1. (101̄2) Hf₅Sb₃As surface in P6₃/mcm: r²SCAN workfunction 3.72 eV